Simulation summary

1. interstitial H at the Σ5 (210)[001] symmetric tilt grain boundary in diamond-cubic Si, q = +1, 1 solute atom per 0.99 nm²: DFT-PBEsol (remark: not checked against measurements; no finite-size charge correction) segregation energy from an interstitial site in bulk Si (negative if bound) (most stable site) -0.35 eV